1. rutile GeO2 (P42/mnm), F at the O position: HSE06 nearest-neighbour distance dNN of F (neighbour: Ge), charge +1 2.01 Å, off-center displacement of F (charge state +1) 0.02 Å
2. α-GeTe (R3m), F on Te's site: HSE06 nearest-neighbour distance dNN of F (neighbour: Ge), charge +1 1.83 Å, off-center displacement of F (charge state +1) 0.84 Å, nearest-neighbour distance dNN of F (neighbour: Ge), charge -1 1.86 Å, off-center displacement of F (charge state -1) 1.03 Å
3. Ge4Se3S (P-1), F on S's site, an ordered alloy: r2SCAN+rVV10 nearest-neighbour distance dNN of F (neighbour: Ge), charge +1 2.05 Å, off-center displacement of F (charge state +1) 0.74 Å, nearest-neighbour distance dNN of F (neighbour: Ge), charge -1 1.87 Å, off-center displacement of F (charge state -1) 0.72 Å
4. alpha-GeSe (Pnma), F interstitial defect: r2SCAN+rVV10 nearest-neighbour distance dNN of F (neighbour: Ge), charge +1 1.77 Å, nearest-neighbour distance dNN of F (neighbour: Ge), charge -1 1.82 Å
5. cristobalite-like GeSe2 (I-42d), F at the Se position: DD-RSH-CAM nearest-neighbour distance dNN of F (neighbour: Ge), charge +1 1.98 Å, off-center displacement of F (charge state +1) 0.99 Å, nearest-neighbour distance dNN of F (neighbour: Ge), charge 0 1.73 Å, off-center displacement of F (charge state 0) 0.90 Å, nearest-neighbour distance dNN of F (neighbour: Ge), charge -1 1.72 Å, off-center displacement of F (charge state -1) 1.11 Å